Calculated properties

Compound  Space group  Functional  Remark  Result
Sr6Pd5O15  C2  HSE06 hybrid DFT  -  calculated smallest direct gap 2.55 eV; calculated fundamental gap including spin–orbit effects 2.51 eV
PtSrSeO6  P312  HSE06 hybrid DFT  -  calculated smallest direct gap 4.05 eV; calculated fundamental gap including spin–orbit effects 3.79 eV; calculated direct gap Eg,dir with spin-orbit coupling included 3.79 eV
BiTl4F7  C2/m  HSE06 hybrid DFT  -  calculated smallest direct gap 3.97 eV; calculated fundamental gap including spin–orbit effects 3.56 eV; calculated direct gap Eg,dir with spin-orbit coupling included 3.68 eV
Cd2PAt  I-42d  r2SCAN+rVV10  -  calculated smallest direct gap 1.11 eV; calculated fundamental gap including spin–orbit effects 0.73 eV; calculated direct gap Eg,dir with spin-orbit coupling included 0.73 eV
UCaNa2Se4  P2/m  HSE06 hybrid DFT  -  calculated smallest direct gap 2.53 eV
ScSmSe3  Cmcm  HSE06 hybrid DFT  4f levels left out  calculated smallest direct gap 1.39 eV
PmSeO3F  P21/m  HSE06 hybrid DFT  4f levels left out  calculated smallest direct gap 5.67 eV
Bi5O10N  P21/c  r2SCAN meta-GGA  -  calculated smallest direct gap 3.12 eV; calculated fundamental gap including spin–orbit effects 3.00 eV
GdBiTe3  R3m  r2SCAN+rVV10  -  calculated smallest direct gap 1.24 eV; calculated fundamental gap including spin–orbit effects 0.12 eV
C2H8AuBrN4S2  C2/c  HSE06 hybrid DFT  -  calculated smallest direct gap 3.83 eV; calculated fundamental gap including spin–orbit effects 3.61 eV; calculated direct gap Eg,dir with spin-orbit coupling included 3.61 eV
Bi2Ge3S6  C2/m  HSE06 hybrid DFT  -  calculated smallest direct gap 0.82 eV; calculated fundamental gap including spin–orbit effects 0.37 eV; calculated direct gap Eg,dir with spin-orbit coupling included 0.37 eV
Y2BaF8  C2/m  HSE06 hybrid DFT  -  calculated smallest direct gap 9.58 eV; calculated fundamental gap including spin–orbit effects 9.50 eV
Ra3Yb4O9  R32  HSE06 hybrid DFT  -  calculated smallest direct gap 4.25 eV
Zn2InCr3S8  R-3m  HSE06 hybrid DFT  -  calculated smallest direct gap 2.49 eV
AgYS2  I41md  HSE06 hybrid DFT  -  calculated smallest direct gap 3.15 eV; calculated fundamental gap including spin–orbit effects 1.87 eV
UGaBa2O6  Fm-3m  HSE06 hybrid DFT  -  calculated smallest direct gap 4.03 eV
FeAcSbO6  P-31c  HSE06 hybrid DFT  -  calculated smallest direct gap 1.54 eV; calculated fundamental gap including spin–orbit effects 1.45 eV
V3O7  P21  HSE06 hybrid DFT  -  calculated smallest direct gap 2.00 eV
CuGaBr4  P-42c  HSE06 hybrid DFT  -  calculated smallest direct gap 3.31 eV; calculated fundamental gap including spin–orbit effects 3.30 eV
MnBiTlCl6  P-31c  HSE06 hybrid DFT  -  calculated smallest direct gap 4.33 eV; calculated fundamental gap including spin–orbit effects 3.28 eV
Cs2USe3  Cmcm  r2SCAN+rVV10  -  calculated smallest direct gap 0.78 eV; calculated fundamental gap including spin–orbit effects 0.67 eV
C6H3Ag2ClO4S  P21/c  HSE06 hybrid DFT  -  calculated smallest direct gap 3.11 eV; calculated fundamental gap including spin–orbit effects 3.10 eV
BaMnS2O8  P321  HSE06 hybrid DFT  -  calculated smallest direct gap 6.59 eV
FrUBr6  R-3m  HSE06 hybrid DFT  -  calculated smallest direct gap 2.77 eV
CuKPO4  Cmce  HSE06 hybrid DFT  -  calculated smallest direct gap 4.05 eV
AuCuF6  P21/c  HSE06 hybrid DFT  -  calculated smallest direct gap 1.41 eV; calculated fundamental gap including spin–orbit effects 1.10 eV
TiNaIO6  P-31c  HSE06 hybrid DFT  -  calculated smallest direct gap 4.04 eV; calculated fundamental gap including spin–orbit effects 3.87 eV; calculated direct gap Eg,dir with spin-orbit coupling included 4.04 eV
LiYHfS4  Imma  HSE06 hybrid DFT  -  calculated smallest direct gap 2.25 eV; calculated fundamental gap including spin–orbit effects 2.23 eV; calculated direct gap Eg,dir with spin-orbit coupling included 2.23 eV
Tl2WCl2F4  C2/m  HSE06 hybrid DFT  -  calculated smallest direct gap 2.53 eV
LiMgN2H18B3  P63/m  HSE06 hybrid DFT  -  calculated smallest direct gap 7.89 eV; calculated fundamental gap including spin–orbit effects 7.89 eV
CeRbSe2  R-3m  HSE06 hybrid DFT  -  calculated smallest direct gap 3.15 eV
ε-ZnO2H2  -  GW (G₀W₀@r2SCAN)  -  calculated smallest direct gap 6.17 eV; QP renormalization factor Z_VBM 0.79; QP weight at the CBM 0.86; calculated fundamental gap including spin–orbit effects 6.16 eV; calculated direct gap Eg,dir with spin-orbit coupling included 6.16 eV